Compound	Symmetry	Functional	Result
BiO6Sm3	Ia-3	r2SCAN	⟨γ⟩_Wulff 0.77 J/m2; fractional area of the dominant set of symmetry-equivalent faces on the Wulff polyhedron 100 %; Wulff shape flatness 1; elongation of the Wulff shape 1; Wulff crystal sphericity 0.85; energy of formation of a 5 nm nanocrystal -2.987 eV/atom
CuSb4Y2	P-4m2	r2SCAN	density 6.83 g/cm3; E_compound − E_competing phases 9 meV/atom; cohesive energy (E_coh) 3.98 eV/atom; electronic density of states at the Fermi level N(EF) 0.34 per eV per atom